{"compound": "CoIrAgCu", "space_group": "Pmm2", "method": "HSE12s", "remark": "doubtful: it relaxed to a cell whose proportions differ from the given one's by over 8%", "volume [Å³ per atom]": 14.6}
{"compound": "1T-VTe2", "method": "MS0", "net magnetic moment [μB per atom]": 0.46}
{"compound": "KFeF6", "space_group": "R-3, rhombohedral", "method": "PET-OMat-S (machine-learned potential)", "volume [Å³ per atom]": 15.2}
{"compound": "MgZnO2", "space_group": "Cm", "method": "r²SCAN", "remark": "doubtful", "hole mass (harmonic mean over directions) [m_e]": 1.038}
{"compound": "NiAs-type BaO", "system": "at a pressure of 8 GPa", "method": "TASK", "calculated smallest direct gap [eV]": 3.770, "experiment": "BaO (NaCl type, Fm-3m) at ambient pressure: smallest direct gap 3.98 eV (single crystal, 2 K, direct gap at X point)"}
{"compound": "CaAgZnSi2", "space_group": "I-4m2, tetragonal", "method": "mBEEF", "volume [Å³ per atom]": 18.4}
{"compound": "MnPt7", "space_group": "I4/mmm", "method": "MACE-MPA-0 (machine-learned potential)", "formation energy [eV per atom]": -0.20}
{"compound": "YScO4", "space_group": "Cm", "system": "+1% biaxial strain in the (001) plane", "method": "HSE", "calculated band gap [eV]": 5.40}
{"compound": "C30H20", "space_group": "P-1", "system": "at 2 GPa", "method": "HSE06+D3", "remark": "doubtful", "hole mass (harmonic mean over directions) [m_e]": 5.808}
{"compound": "ordered Sn0.5Ge0.5Sc2S4", "space_group": "R3m, rhombohedral", "method": "r²SCAN", "volume [Å³ per atom]": 23.4}
{"compound": "ordered Cd0.75Zn0.25Se0.25Te0.75", "space_group": "P3m1, trigonal", "method": "PBEsol+D3(BJ)", "calculated smallest direct gap [eV]": 0.365}
{"compound": "Ge5S3Te2", "space_group": "Immm", "method": "HISS", "calculated band gap [eV]": 0.32}
{"compound": "CaSeF6", "space_group": "C2/m, monoclinic", "method": "r²SCAN", "formation energy [eV per atom]": -2.62}
{"compound": "Bi2TeO6", "space_group": "Aea2, orthorhombic", "system": "-0.75% (001) biaxial strain", "method": "SCAN", "calculated band gap [eV]": 1.91}
{"compound": "IrTeBr", "space_group": "Pmmn, orthorhombic", "method": "r2SCAN-L", "density of states within about 0.2 eV of the Fermi level [states/eV per atom]": 0.159}
{"compound": "ReFeAl", "space_group": "I4mm", "method": "GGA-PBEsol", "volume [Å³ per atom]": 12.5}